| Crystal | Space group | Case | Method | Remark | Result | measured |
|---|---|---|---|---|---|---|
| monoclinic MgSnO3 | P2_1/m | +1.5% biaxial strain in the (001) plane | HSE06+D3(BJ) | - | cell volume per atom 13.6 Å^3/atom | - |
| tetragonal Na2BeGeS4 | I-4 | - | PET-MAD-S 1.6 (machine-learned potential) | - | heat of formation -1.08 eV atom⁻¹ | - |
| Sr5TeSe4 | I4/mmm | at 1 GPa | r2SCAN meta-GGA | - | cell volume per atom 31.6 Å^3/atom | - |
| orthorhombic NH4Br | Imm2 | - | DFT (PBEsol) | doubtful: two programs disagree under PBEsol; without LO-TO splitting | highest phonon wavenumber at q = 0 (without LO–TO splitting) 3226 cm⁻¹ | NH4Br (phase II, disordered cubic (CsCl type), P-43m): highest zone-centre phonon 3135 cm⁻¹ (single crystal, 300 K, F2 N-H stretch (nu3), highest Raman-active fundamental, Raman scattering) |